Calculated properties

| compound | space group | system | functional | remark | result |
|---|---|---|---|---|---|
| orthorhombic InAcN2 | #33 | - | DFT-HSE06 | - | calculated minimum vertical gap between the valence and conduction bands 1.84 eV; calculated fundamental gap including spin–orbit effects 1.59 eV; density 7.91 g/cm³; formation energy ΔEcp relative to the most competing phases 55 meV/atom |
| RbNa2PO4 | I-42m | - | DFT-r2SCAN | - | mean atomic volume 14.5 Å³/atom |
| orthorhombic Al47Mo9Ti8 | #47 | - | DFT-r2SCAN | - | mean atomic volume 15.2 Å³/atom |
| tetragonal Al2Be3Hg3Cu3BTe12 | #82 | - | DFT-r2SCAN | - | magnetic moment 0.00 μ_B/atom |
| tetragonal LiCsCN2 | #129 | - | r2SCAN+rVV10 | - | formation energy -0.66 eV atom⁻¹ |
| triclinic Al12CuLi8Na3O24 | #1 | - | DFT-HSE06 | - | calculated minimum vertical gap between the valence and conduction bands 3.64 eV; density 2.89 g/cm³; formation energy ΔEcp relative to the most competing phases 22 meV/atom |
| orthorhombic Au6Ti2Hf (310) surface | #71 | - | DFT-r2SCAN | - | WF 4.67 eV |
| triclinic Al2Ge5O13 | #2 | H in an interstitial position | a hydrogen-like model (on r2SCAN+rVV10's band mass) | a hydrogen-like estimate | interstitial H donor level below the CBM (HSE06) 0.03 eV; deepest defect level from the nearest band edge (HSE06) 0.03 eV |